Calculated properties

| Compound | System | Functional | Remark | Core-level O 1s binding energy (from the vacuum level of the adsorbate-free surface, calibrated to one measured line) [eV] | Core-level O 1s binding-energy shift (relative to the substrate's own line) [eV] | Initial-state part of the O 1s shift (relative to the substrate's own line) [eV] | Final-state (screening) part of the O 1s shift (relative to the substrate's own line) [eV] |
|---|---|---|---|---|---|---|---|
| OH-terminated m-HfO2(-111) (terminal OH: 2.3 nm⁻², bridging OH: 2.3 nm⁻²) | O atom (in H2O2Zr; bonded to H and Zr, and to Hf of the surface) of the adsorbed product of the step O-H* + O-Zr(OH)3* → (O)2Zr(OH)2* + H2O (earlier: ZrCl4 binds at O-H and loses Cl as HCl, then H2O replaces the grafted group's Cl with OH, releasing HCl (three times)), θ = 0.76 nm⁻² | r2SCAN ΔSCF on r2SCAN+rVV10 geometries | its lab check passed, but had no case like this; the product may have lower forms | 537.19 | 1.99 | 0.95 | 1.04 |